First-principles data

SSb2Se2 (space group R-3m) by r2SCAN+D4 => average volume per atom 26 A^3/atom
BaGa2Se6Si (space group P1) by r2SCAN => calculated density 4.80 g/cm³, energy relative to the most stable decomposition products 2 meV atom⁻¹, cohesion energy 3.81 eV per atom [observed: BaGa2Se6Si (trigonal, R3): density = 4.984 g/cm³ (X-ray density)]